amorphous Al$_{2}$O$_{3}$ with a surface OH density of 7.2 nm⁻², surface Al atom (bonded to 5 O, and to Cl of the adsorbate; 1.9 Å below the adsorbate-free surface's top heavy atom) beside intact adsorbed InCl3, coverage 0.90 per nm² by PBEsol ΔSCF on r²SCAN+rVV10 geometries (remark: its lab check passed, but had no case like this; one small patch, and a learned potential made the glass; the surface is metastable, as it has a lower form; a bond of the surface opens) → Al 2p3/2 relative binding energy (substrate line set to zero) 0.59 eV
AlN(0001) with 75% OH and 25% H$_{2}$O on the top-layer Al sites, surface Al atom (bonded to O and 3 N; 1.8 Å below the surface's top heavy atom; one of 12 alike) by PBEsol ΔSCF on r²SCAN+rVV10 geometries (remark: its lab check passed, but had no case like this; the slab has an unscreened polarization field; the surface is metastable, as it has a lower form; the slab's own field lowers the top's lines by roughly 0.55 eV against the substrate's) → Al 2p3/2 relative binding energy (substrate line set to zero) -0.21 eV
clean NiAl(110) slab, surface Al atom (bonded to 6 Ni and 3 Al, and to Cl and Mo of the adsorbate; 0.1 Å above the adsorbate-free surface's top heavy atom) beside reacted MoOCl4 (split into Cl3MoO (on Al and Ni) and Cl (on Al and Ni)), coverage 1.08 per nm² by PBEsol ΔSCF on r²SCAN+rVV10 geometries (remark: its lab check passed, but had no case like this; other products may be lower) → Al 2p3/2 relative binding energy (substrate line set to zero) 0.48 eV
(101) surface of α-cristobalite SiO$_{2}$ with a single-silanol density of 4.9 nm⁻², Al atom (in C2H6Al; bonded to 2 C, and to O of the surface) of the adsorbed product of the step O-SiMe3* + Al2Me6 → O-Al2Me5* + SiMe4 (earlier: SiMe3(NMe2) binds at O-H and loses NMe2 as HNMe2), coverage 0.61 per nm² by r²SCAN ΔSCF on r²SCAN+rVV10 geometries (remark: not checked against measurements; the product may have lower forms) → core-level Al 2p3/2 binding-energy shift (relative to Al bonded to 4 C in gaseous Al2Me6) -0.08 eV, initial-state part of the Al 2p3/2 shift (relative to Al bonded to 4 C in gaseous Al2Me6) 0.39 eV, final-state (screening) part of the Al 2p3/2 shift (relative to Al bonded to 4 C in gaseous Al2Me6) -0.47 eV
bare RuAl(110), surface Al atom (bonded to 6 Ru and 3 Al, and to Co of the adsorbate; level with the adsorbate-free surface's top heavy atom) beside intact adsorbed CoCp(CO)2, coverage 1.00 per nm² by RPBE ΔSCF on r²SCAN+rVV10 geometries (remark: its lab check passed, but had no case like this) → Al 2p3/2 relative binding energy (substrate line set to zero) 0.20 eV